First-principles data

Formula  Space group  System  Functional  Remark  Result
dissociation of [Cd(C4H4O6)(H2O)5] into [Cd(C4H4O6)(OH)(H2O)2]⁻, H⁺ and 2 H2O in water  -  ligand, in any protonation state: L-tartrate  ωB97M-V/C-PCM//B3LYP-D4 with no outer waters and a literature proton hydration energy  the same calculation in ωB97M-V/SMD missed its lab check  pK_a at 25 °C 9.5
an O vacancy with added H near the interface of amorphous Al2O3 on bixbyite In2O3(001)  -  0.0 Å into the amorphous Al2O3 from interface 2  HISS  one site in one model; shallow levels aren't counted; the passivant doesn't stay bonded at the defect; includes a wider rearrangement of the stack; its depth differs with its charge  equilibrium charge state (E_F at the VBM of bixbyite-phase In2O3) 3 e; lowest-energy charge state when the Fermi level lies at the conduction band edge of bixbyite In2O3 1 e
OH on S's site in free-standing monolayer MoSSe (Janus 2H)  -  -  rev-vdW-DF2  a carrier spreads over the cell; not checked against measurements  formation energy when neutral (from O2 gas, H2 gas and α-S) -0.27 eV
tetragonal tantalum trialuminide (TaAl3)  I4/mmm, No. 139  D022 structure, uniaxial tension along [100] at a constant hydrostatic pressure of 4 GPa, all other stress components relaxed, stress and strain measured from the hydrostatic state  r2SCAN meta-GGA  past the first instability in r2SCAN  true stress at 13.8% tensile strain 25.0 GPa; true stress at 14.6% tensile strain 25.4 GPa; true stress at 15% tensile strain 25.1 GPa; true stress at 15.6% tensile strain 24.6 GPa; true stress at 16.2% tensile strain 21.0 GPa; true stress at 17.5% tensile strain -1.70 GPa
cubic silicon carbide (SiC)  F-43m, No. 216  interstitial Li at the C core of the Lomer edge dislocation, Burgers vector 1/2⟨110⟩, line along ⟨110⟩, glide plane (001), core structure: 5/7 ring, one defect per 12.3 Å of line  HSE06 on r²SCAN geometries  the same calculation in r2SCAN missed its lab check in Si; the crystal between the cell's cores is strongly sheared  binding energy to the dislocation (positive = attractive) at a Fermi level 0.34 eV above the VBM 1.45 eV; binding energy to the dislocation (positive = attractive) at a Fermi level 2.18 eV above the VBM 1.45 eV
monoclinic IGZO (InGaZnO4)  P2/m, No. 10  Ga-site Sn adjacent to a vacant Ga site, ordered cations, spin moment of 2 μB in the 0 charge state and 1 μB in the -1 charge state  DD-r²SCAN  one charge is never the lowest (negative U); the spin is unsure  configuration-coordinate difference ΔQ between the q = 0 and q = -1 equilibrium geometries 3.58 amu^½ Å; maximum displacement of any atom between the q = 0 and q = -1 geometries 0.28 Å
8-formula-unit CaTiO3 perovskite supercell with 1 Zn substituted for Ca  -  relaxed to zero stress, space group Pm, pseudocubic lattice a ≤ b ≤ c  PBEsol on r²SCAN+rVV10 geometries  not checked against measurements  site-averaged aa component of the Ca Born effective charge tensor 2.42 e; mean Born effective charge Z*_bb of Ca 2.43 e; mean Ca Born charge Z* parallel to the c axis 2.52 e; site-averaged aa component of the Zn Born effective charge tensor 2.40 e; mean Born effective charge Z*_bb of Zn 2.29 e; mean Zn Born charge Z* parallel to the c axis 2.05 e
alpha-cristobalite SiO2 (101) surface carrying 4.9 × 10¹⁴ single silanols/cm²  -  band of the Si-O stretch of O bonded to Al and Si (mixed with the Al-O stretch of O bonded to Al and Si; one mode per cell) at the reacting site after the step Al-O-H* + HfCl4 → Al-O-HfCl3* + HCl (earlier: AlMe3 monomer binds at O-H and loses Me as CH4, then H2O replaces the grafted group's Me with OH, releasing CH4 (twice)), computational cell 1.6 nm² in area  DFT (PBEsol)  not checked against measurements; the product may have lower forms  IR band intensity per simulation cell (electric field along the surface normal) 130 km/mol
amorphous mixed oxide of indium, gallium and zinc in the atomic proportions 2:1:3  -  O atom (bonded to 2 In, 1 Ga and 1 Zn at 1.85 to 2.52 Å), no defects, quench #3  r2SCAN meta-GGA  such values missed their lab check; a learned potential made the glass  ¹⁷O quadrupolar coupling constant C_Q -3.67 MHz; EFG asymmetry parameter η 0.33
cubic carbon (C)  Fd-3m, No. 227  W at a substitutional site, charge 0, spin 1, about Td symmetry, nucleus: C with 4 C at 1.50 to 1.56 Å, 2.59 Å from the atom with the most spin, mean of 12 alike  HSE06 hybrid DFT  -  ¹³C isotropic hyperfine parameter a_iso 24.5 MHz; axial component b of the carbon-13 hyperfine tensor (A∥ = a + 2b) 1.65 MHz; site spin magnetisation (Voronoi-cell integration) 0.028 electrons; spin-up minus spin-down s occupation in the atom's PAW sphere 0.007 electrons; local p-channel spin population (PAW-sphere projection) 0.013 electrons
elementary step Rh(hfac)(CO)2* → Rh(CF3C(O)CC(CF3)O)(CO)2* + H* on NH-precovered Rh(111) (5.7 NH/nm²)  -  1.57 nm² cell, hfac: hexafluoroacetylacetonate  harmonic transition-state theory on RPBE//rev-vdW-DF2  the barrier may be too high, as the path starts above the reactants' lowest state; may be too fast, as any rise to the separated fragments isn't counted  decadic logarithm of the forward rate coefficient in s⁻¹ at 200 °C -19.4; decadic logarithm of the forward rate coefficient in s⁻¹ at 300 °C -13.8; decadic logarithm of the forward rate coefficient in s⁻¹ at 400 °C -9.9; log₁₀ of the reaction probability per gas-surface collision at 300 °C, without blocking by the layer -29.1
gas-phase dissociative ionization e⁻ + MoO2H(iPr-amd) → MoO2(iPr-amd) + H⁺ + 2 e⁻  -  iPr-amd: N,N'-diisopropylacetamidinato  r²SCAN-D4//ωB97X-D3(BJ)  not checked against measurements  thermodynamic threshold energy at 0 K 16.07 eV
the gas-phase dissociative electron attachment e⁻ + SiCl3(OAc) → SiCl3 + OAc⁻  -  -  CCSD(T)//ωB97X-D3(BJ)  not checked against measurements  thermodynamic threshold energy at 0 K 1.85 eV
otherwise uncovered (10-10) surface of GaN  -  reaction C2H5* + H* → C2H6(g) (recombinative desorption) at two top atoms that face each other across a trough (Ga-C2H5 and N-H), slab model with a 1.32 nm² lateral cell  r²SCAN+rVV10  -  d(C–H) at the TS (bond formed) 1.38 Å; transition-state interatomic distance of the Ga–C bond broken in the reaction 2.20 Å; transition-state interatomic distance of the N–H bond broken in the reaction 1.40 Å; lower bound on ν‡ (imaginary mode, absolute value) 1368 1/cm
outward diffusion of Cl at the Ni/Si-terminated NiSi(111) surface  -  axes b < a < c, 1.3 Cl atoms/nm², from its most stable site 2.15 to 4.3 Å deep to that on the surface  rev-vdW-DF2  not checked against measurements; a whole plane shifted sideways, so it may depend on the slab's size; metastable, as a structure with a displaced host atom lies over 1 eV lower; the saddle leads to a state with a displaced host atom  effective barrier for the overall process, ZPE not included 0.02 eV
non-crystalline In-Ga oxide of metal composition In:Ga = 2:1  -  In atom (bonded to 5 O; 3.93 Å from the defect) at an O vacancy holding one H (charge -1; as H on metal; the missing O was bonded to 2 In and 1 Ga; nearest metals Ga at 1.8 Å, In at 2.0 Å, In at 2.4 Å, In at 3.4 Å and In at 3.5 Å)  HSE06 on r²SCAN geometries  such values missed their lab check, which had only other elements; a learned potential made the glass; it may ionize in a larger cell; metals trap two of the electrons, and in HSE06 such forms are almost never as stable as charge +1; includes a lasting rearrangement of the glass; the sign means little, as η is near 1  C_Q (e²qQ/h) of ¹¹⁵In -110 MHz
amorphous mixed oxide of indium, gallium and zinc in the atomic proportions 2:3:1  -  O atom (bonded to 1 In and 2 Ga; 3.19 Å from the defect) at an O vacancy holding two H (charge +2; as one H on metal and a hydroxyl; the missing O was bonded to 2 In and 2 Ga; nearest metals Ga at 1.9 Å, Ga at 2.4 Å, In at 2.5 Å, In at 3.0 Å and In at 3.4 Å)  HSE06 on r²SCAN geometries  such values missed their lab check; a learned potential made the glass  ¹⁷O quadrupolar coupling constant C_Q 6.18 MHz
adsorbate-free ZrN(100)  -  ordered monolayer of the phosphonic acid C18H39O3P (R-PO(OH)2 → RPO3H* + ½ H2, R = octadecyl), coverage 3.18 molecules nm⁻², 1 per surface cell  BEEF-vdW on rev-vdW-DF2 geometries  not checked against measurements  reaction energy per molecule relative to the uncoated surface and gas-phase molecules (negative = favorable) -4.77 eV; work function Φ of the uncoated substrate 2.71 eV
the reaction Al(N(CH3)2)2(iPr-amd)* → Al(N(CH3)2)(iPr-amd)* + N(CH3)2* on Al/Cu-terminated η2-CuAl(001) (axes b < c < a)  -  iPr-amd: N,N'-diisopropylacetamidinate  RPBE//rev-vdW-DF2  -  activation energy from the adsorbed reactant 0.46 eV; apparent activation energy relative to the gas-phase reactant 0.10 eV
clean (10-10) surface of wurtzite ZnO  -  Zr atom (in C6H18N3Zr; bonded to 3 N, and to 2 O of the surface) of the adsorbed product of the step Zr(NMe2)4 → Zr(NMe2)3* + NMe2*, at a coverage of 0.75/nm²  r²SCAN on r²SCAN+rVV10 geometries  the product may have lower forms  ground-state q_Bader(Zr) 2.44 e; Bader charge on Zr in the core-hole state, including the charge of the hole 2.35 e; Bader electron gain ΔN of the adsorbate in response to core ionization (overestimates the transferred charge) 0.45
amorphous mixed oxide of indium, gallium and zinc in the atomic proportions 3:1:2  -  O atom (bonded to 2 In and 2 Zn; 2.48 Å from the defect) at interstitial H (charge +1; as a hydroxyl; nearest metals In at 2.5 Å, Ga at 2.5 Å, In at 2.6 Å, In at 2.7 Å and Zn at 2.8 Å)  r2SCAN meta-GGA  such values missed their lab check; a learned potential made the glass  ¹⁷O quadrupolar coupling constant C_Q 1.59 MHz; EFG asymmetry parameter η 0.37
orthorhombic zirconium disilicide (ZrSi2)  Cmcm, No. 63  dissolved Cd, chemical potentials bounded by the elemental phases or spontaneous vacancy formation, competing compounds not considered  PBEsol on r²SCAN geometries  not checked against measurements  equilibrium interstitial diffusion activation energy Q in the Zr-rich limit, measured from its lowest-energy site 5.12 eV; equilibrium interstitial diffusion activation energy Q in the Si-rich limit, measured from its lowest-energy site 3.98 eV
cubic tungsten (W)  Im-3m, No. 229  step along [01-1] (that of faces tilted towards (111)) on the (211) surface, unreconstructed monolayer-high step modeled by a (855) vicinal slab with 11.8 Å terraces, at the W site having 10 neighbors within a radius of 3.28 Å  DFT (PBEsol)  -  displacement Δz from the ideal bulk site along the outward normal of the vicinal surface -0.06 Å; average bond length change relative to bulk -1.5 %; centre of gravity of the occupied d states referenced to the Fermi energy -2.57 eV
clean Ag(111) surface after uptake of 20.8 O atoms/nm²  -  periodic surface cell, 0.86 nm² in area  r²SCAN+rVV10  a rebuilt layer, which a real surface needn't reach; the slab may be too thin  avg. Bader partial charge, added O on 4 Ag -0.94 e; mean O-Ag bond distance for added O coordinated to 4 Ag 2.163 Å